DFT results

At the r²SCAN level, a Ga atom (bonded to 4 O; 3.33 Å from the defect) at an O vacancy (charge +2; the missing O was bonded to 1 In, 1 Ga and 1 Zn; nearest metals Zn at 2.0 Å, In at 2.3 Å, Ga at 2.9 Å, Zn at 3.2 Å and Ga at 3.3 Å) in low-density amorphous InGaZnO$_{4}$ (4.75 g/cm³) (remark: not checked against measurements; a learned potential made the glass; without the cell's charged background, about 0.2 eV higher per unit of positive charge; with the core hole its sign may differ) shows an initial-state Ga 1s binding energy relative to the average for gallium in the defect-free film of 0.41 eV and a Ga 1s BE shift (initial state only, same atom, defective minus pristine) of 0.48 eV.